Simulation summary

La5PTe4 in I4/mmm was studied in r²SCAN+rVV10, where its mean Bader basin volume V$_{Bader}$ of La equals 24.4 Å^3, its mean Bader basin volume V$_{Bader}$ of P equals 36.1 Å^3 and its mean Bader basin volume V$_{Bader}$ of Te equals 41.7 Å^3.
Within r²SCAN, Ca$_{2}$NiIrN$_{2}$ (calcium nickel iridium nitride) in Pmmm is found to have a n(Ni 3d) per atom summed over filled states of 8.7, a Ni 3d-band center vs. E$_{F}$ (occupied states) of -2.15 eV, a n(Ir 5d) per atom summed over filled states of 7.7, an Ir 5d-band center vs. E$_{F}$ (occupied states) of -2.73 eV, a n(N 2p) per atom summed over filled states of 4.4 and a N 2p-band center vs. E$_{F}$ (occupied states) of -4.67 eV.
Within r²SCAN, RbUO$_{3}$Cl in P2$_{1}$/m is found to have an average Rb Bader charge of 0.90 e, an average U Bader charge of 2.98 e, an average O Bader charge of -1.05 e and an average Cl Bader charge of -0.73 e.
Mn4GeSiC2 in P-6m2 was studied in r²SCAN, where its principal component of the electric field gradient at the germanium site equals -15.2 ×10²¹ V/m², its η$_{Q}$(Ge) equals 0.00, its magnitude of e²qQ/h at the Ge site equals 72.2 MHz, its highest ν$_{NQR}$(Ge) equals 12.0 MHz, its principal component of the electric field gradient at the silicon site equals -6.01 ×10²¹ V/m² and its η$_{Q}$(Si) equals 0.00.
Within r²SCAN, Li2Sn5 in P4/mbm is found to have an optical dielectric constant (real part, 633 nm) of -34 and an imaginary part of the dielectric function at 633 nm of 17.
Within r²SCAN+rVV10, Ra$_{3}$Mg$_{2}$As$_{4}$ (radium magnesium arsenide) in C2/m is found to have a DOS at E$_{F}$ with SOC of 0.04 per eV per atom.
RbAgHfTeSeS in P21/m was studied in r²SCAN+rVV10, where its optical dielectric constant (real part, 633 nm) equals 9.7 and its imaginary part of the dielectric function at 633 nm equals 1.8.
ZrRh3Ge2 in P63/mmc was studied in r²SCAN, where its formation enthalpy equals -0.81 eV per atom.
BaSr$_{3}$F$_{8}$ (barium strontium fluoride) in Pm$\bar{3}$m was studied in r²SCAN shifted to the HSE06 gap, where its photon energy at which the direct absorption coefficient reaches 10 μm⁻¹ equals 9.59 eV, its 589 nm absorption coefficient due to k-conserving transitions equals 0.00 per μm and its ideal solar conversion efficiency of a 0.5 micron thick PV cell without phonon-assisted absorption equals 0.0 %.
Within r²SCAN+rVV10, Cs$_{3}$Bi$_{2}$PuS$_{6}$ (cesium bismuth plutonium sulfide) in C2/m is found to have an electron effective mass along a direction 7° from [100] of 5.5 m0, a m$_{e}$* along b of 34 m0 and an effective mass of electrons at an angle of 7° to the normal of the ab plane of 40 m0.
intermetallic CaNiCu in Imma was studied in r²SCAN, where its Ca 3d projected DOS at the Fermi level (states/eV per Ca atom) equals 0.19, its Ni 3d projected DOS at the Fermi level (states/eV per Ni atom) equals 0.30 and its Cu 3d projected DOS at the Fermi level (states/eV per Cu atom) equals 0.062.
FeScIrO$_{6}$ (iron scandium iridium oxide) in P$\bar{3}$1c was studied in r²SCAN+U, where its effective density of states for holes at T = 300 K equals 3.1e+20 cm^-3, its E(VB) − E(VB−1) in the spin channel of the valence-band maximum equals 0.00 eV and its energy distance to the opposite-spin VBM equals 0.59 eV.
Cs3UCl8 in P63mc was studied in r²SCAN+U, where its NN U–Cl separation equals 2.59 angstrom and its NN Cs–Cl separation equals 3.38 angstrom.
intermetallic Fe$_{2}$PdPt$_{3}$ in Fddd was studied in r²SCAN, where its on-site magnetic moment m_Fe equals 3.40 μB and its on-site magnetic moment m_Pd equals 0.25 μB.
RbLuAs$_{2}$S$_{7}$ in C2 was studied in r²SCAN+rVV10, where its VBM-referenced center of mass of the occupied As 4s partial DOS equals -12.77 eV, its n(As 4p) per atom summed over filled states equals 2.7, its n(S 3p) per atom summed over filled states equals 4.6 and its VBM-referenced center of mass of the occupied S 3p partial DOS equals -1.86 eV.
Na$_{4}$Li$_{5}$(BO$_{3}$)$_{3}$ in C2/c was studied in r²SCAN with spin–orbit coupling, where its valence-band spin-splitting energy equals 0.00 meV, its linear-in-k valence-band spin-splitting parameter equals 0.00 eV Å, its conduction-electron spin splitting equals 0.00 meV and its conduction band spin splitting parameter α$_{c}$ equals 0.00 eV Å.
ZrTiN$_{2}$ (zirconium titanium nitride) in P4/mmm was studied in r²SCAN, where its Zr 4d projected DOS at the Fermi level (states/eV per Zr atom) equals 0.37, its Ti 3d projected DOS at the Fermi level (states/eV per Ti atom) equals 1.01 and its N 2p projected DOS at the Fermi level (states/eV per N atom) equals 0.11.
Within r²SCAN with spin–orbit coupling, FrGeF$_{5}$ in Imma is found to have a valence-band spin-splitting energy of 0.00 meV, a linear-in-k valence-band spin-splitting parameter of 0.00 eV Å, a conduction-electron spin splitting of 0.00 meV and a conduction band spin splitting parameter α$_{c}$ of 0.00 eV Å.
Within r²SCAN, RbLuP$_{2}$S$_{6}$ in P$\bar{1}$ is found to have an average electron effective mass of 1.60 m0.
Within r²SCAN, LaZrS3 in Cmcm is found to have a bare conduction-electron plasma energy E$_{p}$ of 2.74 eV, a smallest principal value of unscreened ħω_p of 1.14 eV, an energy of the lowest-lying plasmon of 17.39 eV, a solar absorptance α$_{s}$ (opaque) of 69 %, a luminous transmittance of a 10 nm thick film of 79 % and an energy width ΔE of the hyperbolic window of 0.93 eV.
intermetallic MgAg$_{3}$Ga$_{7}$ in P3m1 was studied in r²SCAN, where its plasma frequency ω$_{p}$ equals 6.58 eV, its Fermi velocity v$_{F}$ (rms) equals 9.36 ×10⁵ m/s, its bulk resistivity × electron mean free path equals 11.3 ×10⁻¹⁶ Ω m², its ħω_p,min equals 5.28 eV, its maximum Drude plasma frequency equals 7.14 eV and its resistivity–mean free path product along the best axis equals 9.88 ×10⁻¹⁶ Ω m².
Within r²SCAN+U, SrCoF$_{4}$ (strontium cobalt fluoride) in Ama2 is found to have a calculated minimum direct energy gap of 3.93 eV.
Within r²SCAN+rVV10, Cs$_{2}$RbO (cesium rubidium oxide) in C2/m is found to have an average Cs Bader charge of 0.57 e, an average Rb Bader charge of 0.33 e and an average O Bader charge of -1.46 e.
Within r²SCAN, intermetallic La$_{2}$AgSn$_{3}$ in Fmmm is found to have an average interband ε₂ between 800 and 2500 nm of 27.